First-principles data

interstitial O near the interface of HfO2/SiO2 on Si(001) (0.9 Å into the amorphous HfO2 from interface 2, the first interface of SiO2 with HfO2, bonded to 1 Hf + 1 O + 1 Si at charge 0, bonded to 1 Hf + 2 Si at charge -2) was studied in HSE06 (remark: one site in one model; includes a wider rearrangement of the stack; the defect moves or rebonds away from this site; not converged with the cell's size; its depth differs with its charge; this method missed its lab check), where its effective Hubbard correlation energy U of the defect at charge -1 equals -1.29 eV. Within r2SCAN, interstitial O near the interface of amorphous SiO2 on amorphous InGaZnO4 (1.8 Å into the amorphous SiO2 from interface 1, bonded to 2 Si at charge +2, bonded to 2 Si at charge -2) (remark: one site in one model; includes a wider rearrangement of the stack; the defect moves or rebonds away from this site; not converged with the cell's size; an unsure charge correction; its depth differs with its charge; the same calculation in HSE06 missed its lab check) is found to have an effective Hubbard correlation energy U of the defect at charge +1 of -0.57 eV. an H interstitial near the interface of pseudomorphic In<sub>0.5</sub>Ga<sub>0.5</sub>As with InP(001) (7.0 Å deep on the InP side of interface 1, q = +1 bonds to 1 P, q = -1 bonds to 1 In) was studied in TASK (remark: one site in one model; its depth differs with its charge; the same calculation in HSE06 missed its lab check), where its effective Hubbard correlation energy U of the defect at charge 0 equals -0.73 eV. Within r2SCAN, interstitial O in amorphous In-Zn oxide (In:Zn = 2:1) (at a site where it rests at charge 0 as a peroxide ion, with O bonded to In at 2.21 Å, In at 2.27 Å, In at 2.27 Å, and O bonded to In at 2.09 Å, In at 2.36 Å, In at 2.64 Å) (remark: a learned potential made the glass; not checked against measurements, and a related check on crystals missed; a single hole may be bound too weakly; one site in one model; includes a lasting rearrangement of the glass) is found to have a U_eff of 0.22 eV. Within TASK, an H interstitial near the SiO<sub>2</sub>/GaN(1-100) interface (5.3 Å deep on the GaN side of interface 1, q = +1 bonds to 1 N, q = -1 bonds to 3 Ga) (remark: one site in one model; its depth differs with its charge; the same calculation in HSE06 missed its lab check) is found to have an effective Hubbard correlation energy U of the defect at charge 0 of -2.00 eV. oxygen vacancy near the HfO<sub>2</sub>/GaAs(110) interface (5.4 Å from the upper (110) face of GaAs, interface 1, into amorphous HfO<sub>2</sub>, 3 Hf bonded) was studied in TASK (remark: one site in one model; not converged with the cell's size; a lower structure may be missing; the same calculation in HSE06 missed its lab check), where its effective Hubbard correlation energy U of the defect at charge +1 equals 0.12 eV. Within TASK, interstitial C near the polar-face SiO<sub>2</sub>/4H-SiC interfaces, model 3 (depth 1.3 Å in the amorphous SiO<sub>2</sub> from interface 1 with the Si-face (0001) 4H-SiC, bonds to 1 O and 1 Si when charged +2, to 1 O and 2 Si when charged -2) (remark: one site in one model; includes a wider rearrangement of the stack; the same calculation in HSE06 missed its lab check) is found to have an effective Hubbard correlation energy U of the defect at charge +1 of 0.59 eV, an effective Hubbard correlation energy U of the defect at charge 0 of 2.88 eV and an effective Hubbard correlation energy U of the defect at charge -1 of 0.07 eV. Within TASK, a Ge vacancy near the SiO<sub>2</sub>/relaxed Si<sub>0.25</sub>Ge<sub>0.75</sub>(001) interface (depth in Si<sub>0.25</sub>Ge<sub>0.75</sub> = 4.7 Å relative to interface 2, first-shell neighbours 3×Ge, 1×Si) (remark: one site in one model; a nearby site is lower; a lower state of another sort isn't counted; includes a wider rearrangement of the stack; the carrier is trapped on other atoms nearby; not converged with the cell's size; the same calculation in HSE06 missed its lab check) is found to have an effective Hubbard correlation energy U of the defect at charge 0 of 0.52 eV. O interstitial near the amorphous HfO<sub>2</sub>/amorphous InGaZn<sub>4</sub>O<sub>7</sub> interface (interface 2, 1.6 Å deep in a-HfO<sub>2</sub>, charge +2 bonded to 1 O, charge -2 bonded to 1 Hf + 1 In + 2 Zn) was studied in TASK (remark: one site in one model; its depth differs with its charge; the same calculation in HSE06 missed its lab check), where its effective Hubbard correlation energy U of the defect at charge +1 equals 0.73 eV. oxygen vacancy near the HfO<sub>2</sub>/GaN(0001) interface (amorphous HfO<sub>2</sub> on GaN(000-1) (N face), interface no. 2, 1.5 Å from the interface into the HfO<sub>2</sub>, site with 3 Hf nearest neighbours) was studied in HISS (remark: one site in one model; the defect moves or rebonds away from this site; the same calculation in HSE06 missed its lab check), where its effective Hubbard correlation energy U of the defect at charge 0 equals 1.48 eV and its effective Hubbard correlation energy U of the defect at charge -1 equals 0.36 eV. interstitial oxygen in amorphous InGaZnO<sub>4</sub> quenched at 3 K/ps (at a site where it rests at charge 0 as a peroxide ion, with O bonded to In at 2.19 Å, In at 2.22 Å, Zn at 2.26 Å, and O bonded to Ga at 2.10 Å, Zn at 2.11 Å) was studied in HSE06 (remark: a learned potential made the glass; not checked against measurements, and a related check on crystals missed; a single hole may be bound too weakly; one site in one model), where its U_eff equals -0.36 eV. Within TASK, a Si vacancy near the interface of nitrided SiO2 on Si(110) (d = 8.4 Å into Si from interface 1, 4 bonded Si neighbours) (remark: one site in one model; the same calculation in HSE06 missed its lab check) is found to have an effective Hubbard correlation energy U of the defect at charge +1 of 0.22 eV, an effective Hubbard correlation energy U of the defect at charge 0 of 0.76 eV and an effective Hubbard correlation energy U of the defect at charge -1 of 0.00 eV.